compound, space group, method, formation energy [eV per atom]
Li2PuBr6, P-31c, r2SCAN+rVV10, -1.7
orthorhombic Au3 Cu1 La1, Cmcm, DFT-r2SCAN, -0.5
Pr2Y2BBr5, C2/m, r2SCAN+rVV10, -1.6
monoclinic La2 N1 P1, P2/c, DFT-r2SCAN, -1.6
HfTi3Si4, Pm, DFT-r2SCAN, -0.8
hexagonal Cu4 Sn2 Zr3, P6̄2m, DFT-r2SCAN, -0.3
hexagonal AlCm₃TiS₇, P6₃, DFT-r2SCAN, -2.0
CaAg4Al, Cmmm, DFT-r2SCAN, -0.2
monoclinic Bi2 O5 Te1, P2₁/c, DFT-r2SCAN, -1.2
BaMgGe, P4/nmm, DFT-r2SCAN, -0.6
orthorhombic ordered Ga₀.₆Al₀.₄, Fdd2, DFT-r2SCAN, 0.1
rhombohedral Ba2 Pd6 Si1 Zn1, R3̄m, DFT-r2SCAN, -0.6
triclinic Al2 Ga2 Mg7, P1̄, DFT-r2SCAN, 0.0
orthorhombic Ca2 Pd5 Si3, Ibam, DFT-r2SCAN, -0.8
Ag8MnSe6, Pmn21, DFT-r2SCAN, -0.2
tetragonal Au1 Co1 Zr2, P4/mmm, DFT-r2SCAN, -0.4
orthorhombic B4 Fe4 Rh1 Y2, Fmmm, DFT-r2SCAN, -0.4
orthorhombic Au1 Nb1 Pd1, Pnma, DFT-r2SCAN, -0.3
Cd3SnS2F6, C2/m, DFT-r2SCAN, -2.0
tetragonal Ir5 Sc2 Si2 Sn1, P4/mbm, DFT-r2SCAN, -0.9
tetragonal Ag1 La2 Pt4 Zn3, P4̄m2, DFT-r2SCAN, -0.8
triclinic CH₆N₆O₅, P1̄, r2SCAN+rVV10, -0.3
orthorhombic Al5 Ge5 Ta2, Cmcm, DFT-r2SCAN, -0.1
monoclinic Gd2 Te4 Y1, P2/m, r2SCAN+rVV10, -1.7